Calculated properties

Compound	Space group	Case	Theory	Remark	Result
InGa5Te3Se3	Cm	-	HLE17	-	theoretical E<sub>g</sub> 1.39 eV
LuSi2TaO8	I-4	-	PBEsol	without LO-TO splitting	highest Γ-point phonon frequency 868 cm⁻¹
NiCo<sub>3</sub>AgNb	R3m, #160	-	vdW-DF-cx	-	magnetic moment per atom 0.44 μB/atom
In<sub>2</sub>NP	P3m1, #156	+0.75% biaxial strain in the (0001) plane	PBEsol	-	E<sub>strain</sub> 0.968 meV/atom; ⟨σ<sub>∥</sub>⟩ (tension positive) 1.002 GPa